Y2MoN4 (I4/mmm) by r²SCAN => density 6.03 g/cm³, energy above competing phases 176 meV/atom, cohesive energy 5.90 eV/atom, states at Fermi level 0.12 per eV per atom
Th2Rh2Ga (Immm) by r²SCAN => density 11.53 g/cm³, cohesive energy 6.01 eV/atom, states at Fermi level 0.741 per eV per atom
MgRu2Te5 (Cmc21) by r2SCAN+rVV10 => density 7.62 g/cm³, energy above competing phases 57 meV/atom, cohesive energy 3.98 eV/atom, states at Fermi level 0.04 per eV per atom
LaNbO3 (P21) by r2SCAN+rVV10 => density 6.64 g/cm³, energy above competing phases 1 meV/atom, cohesive energy 7.20 eV/atom
HgZn2In4Se9 (P3m1) by r2SCAN+rVV10 => density 5.96 g/cm³, energy above competing phases 74 meV/atom, cohesive energy 3.04 eV/atom, states at Fermi level 0.03 per eV per atom
CaMgO2 (R-3m) by r2SCAN+rVV10 => density 3.51 g/cm³, energy above competing phases 92 meV/atom, cohesive energy 5.49 eV/atom
Zn5Te3Se2 (C2) by r2SCAN+rVV10 => density 5.60 g/cm³, energy above competing phases 15 meV/atom, cohesive energy 2.77 eV/atom
In9B (Pmmn) by r²SCAN => density 7.07 g/cm³, cohesive energy 2.73 eV/atom, states at Fermi level 0.38 per eV per atom
NbCo2CdP3 (P21/m) by r2SCAN+rVV10 => density 6.70 g/cm³, energy above competing phases 71 meV/atom, cohesive energy 4.66 eV/atom, states at Fermi level 0.52 per eV per atom
SrCaO2 (P-3m1), no spin by r²SCAN => density 4.30 g/cm³, cohesive energy 5.46 eV/atom
Zn2WO5 (P-1) by r²SCAN => density 6.36 g/cm³, energy above competing phases 57 meV/atom, cohesive energy 5.10 eV/atom
Sc3Ti3Mn6Ge4Si2 (P-62m) by r²SCAN => density 5.65 g/cm³, energy above competing phases 26 meV/atom, cohesive energy 4.55 eV/atom, states at Fermi level 0.59 per eV per atom
CoPtGa2O6 (C2/c) by r2SCAN+U => density 7.34 g/cm³, energy above competing phases 53 meV/atom
Ti2TaC (Cmmm) by r²SCAN => density 8.35 g/cm³, energy above competing phases 97 meV/atom, cohesive energy 6.71 eV/atom, states at Fermi level 0.74 per eV per atom
W4Ge3 (P21/m) by r²SCAN => density 11.63 g/cm³, energy above competing phases 119 meV/atom, cohesive energy 6.10 eV/atom, states at Fermi level 0.25 per eV per atom
Co2Ga3 (I4/mmm) by DFT-LDA => density 8.25 g/cm³, energy above competing phases 148 meV/atom, states at Fermi level 0.51 per eV per atom
ZnSnSbAs (R3m) by r2SCAN+rVV10 => density 5.62 g/cm³, energy above competing phases 87 meV/atom, cohesive energy 2.83 eV/atom, states at Fermi level 0.19 per eV per atom
V4Sb5 (Pmma) by r2SCAN+rVV10 => density 6.80 g/cm³, cohesive energy 3.94 eV/atom, states at Fermi level 0.286 per eV per atom
Mg6As (P4/mmm) by r²SCAN => density 2.22 g/cm³, energy above competing phases 174 meV/atom, cohesive energy 1.99 eV/atom, states at Fermi level 0.32 per eV per atom
K2CuBi (Cmcm) by r2SCAN+rVV10 => density 4.39 g/cm³, energy above competing phases 85 meV/atom, cohesive energy 2.42 eV/atom
PbHfF8 (I-4m2) by r²SCAN => density 7.13 g/cm³, energy above competing phases 23 meV/atom, cohesive energy 4.67 eV/atom
WSb2Se5 (C2) by r2SCAN+rVV10 => density 6.61 g/cm³, energy above competing phases 65 meV/atom, cohesive energy 3.78 eV/atom
YRhGaSb3 (P-3m1) by r2SCAN+rVV10 => density 7.14 g/cm³, energy above competing phases 104 meV/atom, cohesive energy 4.27 eV/atom, states at Fermi level 0.29 per eV per atom
MgSnN2 (R-3m) by r²SCAN => density 6.34 g/cm³, cohesive energy 4.07 eV/atom
Al4TaNb3O16 (P2) by r²SCAN => density 5.68 g/cm³, cohesive energy 6.74 eV/atom
Ca2MnAl3 (C2) by r²SCAN => density 2.81 g/cm³, energy above competing phases 56 meV/atom, cohesive energy 3.29 eV/atom, states at Fermi level 0.51 per eV per atom
Cu2CoSbO5 (C2/m) by r2SCAN+U+rVV10 => density 5.93 g/cm³, energy above competing phases 88 meV/atom
K3Ti2NH3OF15 (P1) by r²SCAN => density 2.51 g/cm³, energy above competing phases 27 meV/atom, cohesive energy 4.30 eV/atom
Cr3Zn2N (P4132) by GGA-PBEsol => density 7.74 g/cm³, energy above competing phases 44 meV/atom, states at Fermi level 0.81 per eV per atom
CaNiScO4 (P-1) by r2SCAN+U => density 4.32 g/cm³, energy above competing phases 45 meV/atom
CuFe2O4 (C2/m) by r2SCAN+U => density 5.06 g/cm³, energy above competing phases 137 meV/atom; vs experiment: CuFe2O4 (phase not stated): density 5.4 g/cm³
Rb2NiSe3 (P21/m), ISPIN = 1 by r²SCAN => density 4.49 g/cm³, cohesive energy 2.90 eV/atom, states at Fermi level 0.345 per eV per atom